Computed values

Q: What does r²SCAN give for ZnBi6P2O14F2 (C2/c, #15)?
A: The formation energy per atom is -1.79 eV per atom.